{"formula": "K₂Ca(HF₂)₄(001) slab", "sg": "P4/nnc, #126", "xc": "DFT-r2SCAN", "surface formation energy [J/m2]": 0.25}
{"formula": "CsAu₄Sb₁₂(321) slab", "sg": "Im3̄, #204", "xc": "DFT-r2SCAN", "surface formation energy [J/m2]": 0.35}
{"formula": "Ba2Sr2BiNi8V7O32", "sg": "P1", "case": "(-111) surface", "xc": "r2SCAN+U", "surface formation energy [J/m2]": 0.84}
{"formula": "Ba2SrB2N4", "sg": "Fd-3m", "case": "(100) surface", "xc": "DFT-r2SCAN", "surface formation energy [J/m2]": 0.92}
{"formula": "ordered RhIn₀.₅Ga₀.₅(001) slab", "sg": "P4/mmm, #123", "xc": "DFT-r2SCAN", "surface formation energy [J/m2]": 1.46}
{"formula": "AgTe(011̄3) slab", "sg": "P3̄m1, #164", "xc": "r2SCAN+D4", "surface formation energy [J/m2]": 0.07}
{"formula": "CdSb₂O₄(100) slab", "sg": "P4₂/mbc, #135", "xc": "DFT-r2SCAN", "surface formation energy [J/m2]": 0.41}
{"formula": "TlBi15O8F32", "sg": "P1", "case": "(010) surface", "xc": "r2SCAN+rVV10", "surface formation energy [J/m2]": 0.51}
{"formula": "Zn₃BeO₄(110) slab", "sg": "Pmn2₁, #31", "xc": "DFT-r2SCAN", "surface formation energy [J/m2]": 1.19}
{"formula": "Sc₄N₃Br(0001) slab", "sg": "P3m1, #156", "xc": "DFT-r2SCAN", "surface formation energy [J/m2]": 0.03}
{"formula": "LiMgCuAl(100) slab", "sg": "F4̄3m, #216", "xc": "DFT-PBEsol", "surface formation energy [J/m2]": 1.22}
{"formula": "ZrTi₂N₃(101̄2) slab", "sg": "P3̄m1, #164", "xc": "DFT-r2SCAN", "surface formation energy [J/m2]": 1.45}